rev-vdW-DF2 predicts that the dissociation step *CCHC(C)CH(C)O → *CCHC(C)CHO + *C on the (101̄1) facet of Ru (remark: this method missed its lab check) has an activation barrier from the adsorbed reactant of 0.50 eV.
r²SCAN+rVV10//rev-vdW-DF2 gives SiHI* → SiI* + H* on Mo(321) (remark: the same calculation in rev-vdW-DF2 missed its lab check) an activation barrier from the adsorbed reactant of 0.03 eV.